Formula	System	Functional	Remark	Result
tetragonal polymorph of HfO2 (P42/nmc) with titanium replacing 6.25% of the host cations	fully relaxed, single Hf30Ti2O64 SQS	GGA-PBEsol	not checked against measurements	theoretical band gap (counting any defect levels) 3.44 eV
wz-AlN with La on 25% of all cation sites, ordered into alternate cation layers along c	Al36La12N48 supercell, zero stress	HSE	this method missed its lab check	theoretical band gap (counting any defect levels) 2.72 eV
wurtzite GaN with Er on 41.7% of the cation sites	stress-free, one quasi-random Ga28Er20N48 cell	GGA-PBEsol	the same calculation in HSE06 missed its lab check; 4f levels left out	theoretical band gap (counting any defect levels) 1.78 eV
ZrO2 + 6.25 at.% Si (cation basis), orthorhombic Pbca, antipolar	on a (111) polar-phase template at +3% epitaxial strain, in its own energetically favored orientation, one Zr30Si2O64 quasirandom configuration	r²SCAN	not checked against measurements	theoretical band gap (counting any defect levels) 3.89 eV
polar Pca2₁ phase of HfO2 with 3.12 cat.% Ba and compensating vacancies on 1.56% of O sites	(001) film, in-plane biaxial strain -1%, a single quasi-random Hf31BaO63 configuration	HSE06 on r²SCAN+rVV10 geometries	not checked against measurements	theoretical band gap (counting any defect levels) 5.63 eV
polar Pca2₁ phase of HfO2 with 3.12 cat.% Sr and compensating vacancies on 1.56% of O sites	(001) film, in-plane biaxial strain +3%, a single quasi-random Hf31SrO63 configuration	HSE06 on r²SCAN+rVV10 geometries	not checked against measurements	theoretical band gap (counting any defect levels) 5.10 eV
rocksalt MgO	coherent (001) epitaxy on TiN, no misfit relaxation, film symmetry I4/mmm	DD-PBE0 on r²SCAN+rVV10 geometries	not checked against measurements; functionals give different space groups	theoretical band gap 7.94 eV
polar Pca2₁ phase of HfO2 with 6.25 cat.% Sc and compensating vacancies on 1.56% of O sites	(001) film, in-plane biaxial strain +1%, a single quasi-random Hf30Sc2O63 configuration	HSE06 on r²SCAN+rVV10 geometries	not checked against measurements	theoretical band gap (counting any defect levels) 5.06 eV
Hf-alloyed SrTiO3 perovskite with 1 Hf on the Ti sublattice per 4 formula units	(110)-oriented film under -2% biaxial strain, space group P1	DD-PBE0 on r²SCAN+rVV10 geometries	not checked against measurements; for one orientation of the dopants	theoretical band gap 3.98 eV
coherent, periodic (001) multilayer of perovskite-phase SrTiO3 and BaTiO3	3 and 1 cation planes in turn, stress-free, space group Cm	HSE06 on r²SCAN+rVV10 geometries	not checked against measurements; its symmetry isn't settled	theoretical band gap 3.48 eV
anatase-phase TiO2	(001)-oriented film under +3% biaxial strain, space group P41212	HSE06 on r²SCAN+rVV10 geometries	not checked against measurements	theoretical band gap 3.57 eV
rutile TiO2 with 1 Ge for Ti in 8 formula units	(110) film clamped to the lattice of RuO2, space group Cm	HSE06 on r²SCAN+rVV10 geometries	not checked against measurements; for one orientation of the dopants	theoretical band gap 3.53 eV
non-polar orthorhombic (Pbcn) HfO2 with Sc on 6.25% of the cation sites and compensating vacancies on 1.56% of the O sites	stress-free, one quasi-random Hf30Sc2O63 cell	HSE06 on r²SCAN+rVV10 geometries	not checked against measurements	theoretical band gap (counting any defect levels) 5.35 eV
perovskite compound BaZrO3	coherently strained (001) film, biaxial ε∥ = 0%, C2/m symmetry	GGA-PBEsol	not checked against measurements; its symmetry isn't settled	theoretical band gap 3.25 eV
polar orthorhombic (Pca21) HfO2 with Sr on 3.12% of the cation sites and compensating vacancies on 1.56% of the O sites	stress-free, one quasi-random Hf31SrO63 cell, uniform polarization reversal through the tetragonal structure	HSE06 on r²SCAN+rVV10 geometries	-	theoretical band gap (at the transition state) 5.53 eV
charge-compensated Y/Ga co-doped polar orthorhombic Hf0.5Zr0.5O2 (Pca2_1) with Y on 6.25% and Ga on 6.25% of cation sites and vacancies on 3.12% of O sites	zero stress, single Hf14Zr14Y2Ga2O62 SQS cell, homogeneous polarization switching with polar and spacer layers interchanged	HSE06 on r²SCAN+rVV10 geometries	-	theoretical band gap (at the transition state) 5.28 eV